Calculated properties

HSE predicts that K on Ga's site in zinc-blende GaSb (F-43m) has a shortest K–Sb bond length, q = 0 of 3.04 Å, an off-center displacement of K (charge state 0) of 1.51 Å, a shortest K–Sb bond length, q = -2 of 2.99 Å and an off-center displacement of K (charge state -2) of 1.39 Å.
PBEsol on HSE06 geometries predicts that a pair made of oxygen-site carbon and hafnium-site scandium (C_O–Sc_Hf) in baddeleyite-type HfO2 (charge +1, spin 1, on the O site with 3 Hf at a mean 2.08 Å, about C1 symmetry, nucleus: Hf with 7 O at 2.03 to 2.32 Å, 3.16 Å from the atom with the most spin) (remark: the ground state is unsure) has an atomic spin population (Voronoi partitioning) of 0.025 electrons.
PBEsol ΔSCF on HSE06 geometries predicts that a Ga atom (bonded to 4 O at 1.82 to 1.89 Å; 3.7 Å from the defect's centre; 1.5 Å into the amorphous InGaZnO4 from the interface) at C on O's site with added F (charge +5; 4.4 Å into the amorphous InGaZnO4 from the interface) in a stack of amorphous SiO2 on amorphous InGaZnO4 (model 2) (remark: atoms' shifts narrowly missed their lab check; one small model of the interface; includes a wider rearrangement of the stack; an unsure alignment; atoms move off their sites) has a Ga 2p core-level shift relative to the same atom in the defect-free structure of 1.43 eV, an initial-state part of the defect-induced Ga 2p BE shift (same atom, with vs. without the defect) of 1.36 eV and a final-state contribution to the Ga 2p core-level shift relative to the same atom without the defect of 0.07 eV.
r²SCAN gives an O atom (bonded to 3 Ga; 2.06 Å from the defect) at an O vacancy (charge +2; the missing O was bonded to 3 Ga; nearest metals Ga at 1.6 Å, Ga at 2.5 Å, Ga at 2.7 Å, Ga at 3.2 Å and Ga at 3.3 Å) in amorphous Ga2O3 (remark: not checked against measurements; a learned potential made the glass; without the cell's charged background, about 0.2 eV higher per unit of positive charge; with the core hole its sign may differ) an O 1s binding energy shift in the initial-state approximation, relative to the O mean in the pristine film of 1.32 eV and an initial-state O 1s core-level shift (CLS) from the same atom's binding energy in the pristine structure of 0.86 eV.
HSE06 ΔSCF on r2SCAN+rVV10 geometries predicts that a C atom (bonded to 3 H and In; C-In 2.21 Å; one of 2 alike) of intact adsorbed InMe3 on β-Si3N4(10-10) surface with 4.5 NH2 and 4.5 NH groups per nm² (at a coverage of 0.76/nm²) (remark: not checked against measurements) has a C 1s core-level shift (CLS) referenced to C with 3 H and one In as bonded neighbors in the free TMIn molecule of -1.72 eV.
DD-r2SCAN predicts that lanthanum-site bismuth (Bi_La) in hexagonal La2O3 (total magnetic moment 1 μB for q = +1 and 0 μB for q = 0) (remark: one charge is never the lowest (negative U); the host also self-traps holes; such barriers missed their lab check, and real ones can be far lower) has a non-radiative hole-capture barrier by Marcus theory, starting from charge state 0 of 0.04 eV.
GGA-PBEsol predicts that interstitial S in cubic Y2O3 (Ia-3) (in the lowest form on its migration path) (remark: not checked against measurements) has a trace of the relaxation volume tensor for q = +2, E_F at the VBM of 15.1 Å^3 and a trace of the relaxation volume tensor for q = +2, E_F at the CBM of 23.3 Å^3.
rev-vdW-DF2 predicts that MoF5* → MoF4* + F* on Mo(110) precovered with 14.3 Al/nm² (1.12 nm² surface supercell) (remark: this method missed its lab check on clean surfaces' barriers; an adsorbed state may be short-lived; it may split as it lands) has a transition-state energy relative to the adsorbed reactant of 0.02 eV.
RPBE//rev-vdW-DF2 gives the Ru(acac)3 adsorbate on the (0001) face of Ru bearing an adlayer of 15.7 zinc atoms per square nanometer (1.59 nm² cell, acac: acetylacetonate) (remark: the same calculation in rev-vdW-DF2 missed its lab check on clean surfaces; it binds differently on the clean surface) a weakening of adsorption relative to the clean surface (positive if weaker) of -0.77 eV.
binary-encounter-Bethe (BEB) theory on G0W0 levels//ωB97X-D3(BJ) predicts that gaseous BaMe (name: methylbarium) (remark: not checked against measurements; too low, as an outer core shell is left out) has a rate coefficient for ionization by electron impact (Maxwell–Boltzmann distribution, k_BT_e = 2 eV) of 7.4e-15 m³/s, a rate coefficient for ionization by electron impact (Maxwell–Boltzmann distribution, k_BT_e = 3 eV) of 2.2e-14 m³/s, a rate coefficient for ionization by electron impact (Maxwell–Boltzmann distribution, k_BT_e = 5 eV) of 6.2e-14 m³/s and a rate coefficient for ionization by electron impact (Maxwell–Boltzmann distribution, k_BT_e = 10 eV) of 1.6e-13 m³/s.
ωB97X-D3(BJ) predicts that the transition state of the gas-phase ligand exchange PtH2(MeCp)(CH3) + BH3 → PtH3(MeCp) + BH2CH3 (singlet PES) has a length of the Pt-C bond being cleaved of 2.11 Å, a Mayer bond order of the breaking Pt–C bond of 0.78, a length of the B-H bond being cleaved of 1.23 Å, a Mayer bond order of the breaking B–H bond of 0.84, a forming Pt–H bond length of 2.08 Å and a Mayer bond order of the forming Pt-H bond of 0.09.
ωB97M-V/SMD//B3LYP-D4 predicts that the In–P oxidation reaction between HO2⁻ and the In(OH)2(H2O)–PH2 molecular cluster model of InP in aqueous solution (microsolvated by 3 additional H2O, c(etchant) = 1 mol/L, oxidation in multiple steps) (remark: this method missed its lab check; includes the metal's uptake of water; the metal may hold too few waters) has an electronic energy of the third transition state (In–P bond breaking with hydrogen transfer) with respect to the isolated reactants of -379.3 kJ mol⁻¹.